Computed values

Task: estimate the optB88-vdW//r2SCAN+rVV10 result for a full inhibitor layer of 1,3-dimethylimidazol-2-ylidene (bound by IMe → C5H7N2* + ½ H2) on bare Cu(111) (1.48 nm² cell, 3.4 molecules per nm²) (remark: r2SCAN+rVV10 missed its lab check on layers' densities and losses).
Answer: average ΔE of reaction per molecule -0.81 eV and reaction energy for reinstating the most weakly bound molecule in the layer -0.43 eV